Task: estimate the r2SCAN+U result for CoTe2O5 (space group Pnma, No. 62).
Answer: Co-site μ_spin magnitude (incl. SOC) 2.60 μB

Task: estimate the r2SCAN+U+rVV10 result for K3AgCo2Br8 (space group P-3m1).
Answer: conduction-band effective mass parallel to the ab plane 6.2 m0